When N substituting for O at the (-111) twin boundary in monoclinic HfO2 (substituting on the most compressed O site, charge -1, one solute atom per 1.32 nm²) is calculated with r2SCAN meta-GGA (remark: not checked against measurements; no finite-size charge correction; the two grains differ in potential), the E_seg relative to a substitutional site in bulk HfO2 (negative if bound) is -0.16 eV.